Computed values

[r2SCAN+rVV10] PtK4P2S8 in P-1, #2: band centre from the valence band top (filled shells, S 3p) = -2.57 eV
[r2SCAN+rVV10] UKCs2Te4 in P2/m, #10: band centre from the valence band top (filled shells, U 5f) = -0.86 eV, electrons per atom (filled shells, Te 5s) = 1.7, band centre from the valence band top (filled shells, Te 5s) = -9.97 eV, electrons per atom (filled shells, Te 5p) = 4.7, band centre from the valence band top (filled shells, Te 5p) = -1.39 eV
[r2SCAN+rVV10] MnDyKSe3 in Cmcm, #63: band centre from the valence band top (filled shells, Se 4p) = -2.06 eV
[r2SCAN+U+rVV10] AlCoKCl6 in C2, #5: band centre from the valence band top (filled shells, Cl 3p) = -1.95 eV
[r2SCAN+rVV10] Rb2Pb3I8 in C2/m: band centre from the valence band top (filled shells, I 5p) = -1.18 eV
[r2SCAN+rVV10] CuYTe2 in Pnma, #62: band centre from the valence band top (filled shells, Te 5p) = -2.93 eV
[r2SCAN+U] PuKCs2Cl6 in P21/c, #14: band centre from the valence band top (filled shells, Pu 5f) = -0.54 eV, electrons per atom (filled shells, Cl 3p) = 5.6, band centre from the valence band top (filled shells, Cl 3p) = -2.63 eV
[r2SCAN+rVV10] UAgCsTe3 in Cmcm, #63: band centre from the valence band top (filled shells, U 5f) = -0.50 eV, electrons per atom (filled shells, Te 5s) = 1.7, band centre from the valence band top (filled shells, Te 5s) = -10.52 eV, electrons per atom (filled shells, Te 5p) = 4.6, band centre from the valence band top (filled shells, Te 5p) = -1.90 eV